Computed values

Compound; Space group; Case; Theory; Cleavage energy [J/m²]
titanium disulfide; P63/mmc; two-dimensional structure, 1 ML; rev-vdW-DF2; 0.35
Mg2CaCl6; C2/m; sheet, 2 layers; PBE+D3(BJ); 0.20
BiInSe2Te; R3m; sheet, 3 layers; PET-OMAD-S+D3(BJ) (machine-learned potential); 0.71
WMoS4; Pm; two-dimensional structure, N = 2 layers; PBE+D3(BJ); 0.56
AsSbCl3I3; P3; two-dimensional structure, 1 ML; r2SCAN+D3(BJ); 0.14
InGaSSe; P3m1; sheet, 2 layers; PET-OMAD-S+D3(BJ) (machine-learned potential); 0.44
2H ε-gallium selenide; -; two-dimensional structure, N = 2 layers; PBE+D3(BJ); 0.30
TaAsCl; R3m; sheet, 2 layers; PBE+D3(BJ); 0.55
gallium(II) sulfide; R3m; two-dimensional structure, N = 2 layers; PET-MAD-S 1.6+D3(BJ) (machine-learned potential); 0.30
orthorhombic germanium monosulfide; Pnma; two-dimensional structure, N = 3 layers; LDA; 0.47
Sn5S9Se; Cm; two-dimensional structure, N = 2 layers; PBE+D3(BJ); 0.35
MgZnCl4; P2/m; two-dimensional structure, N = 2 layers; PBE+D3(BJ); 0.21
Re3Se4Cl; P-1; two-dimensional structure, N = 2 layers; PET-MAD-S 1.6+D3(BJ) (machine-learned potential); 0.37
Bi2SSeTe; R3m; two-dimensional structure, 1 ML; PBE+D3(BJ); 0.44
NbSn2Se6; C2/m; two-dimensional structure, N = 2 layers; PBE+D3(BJ); 0.40
Ga2TeSe; P3m1; two-dimensional structure, N = 2 layers; LDA; 0.16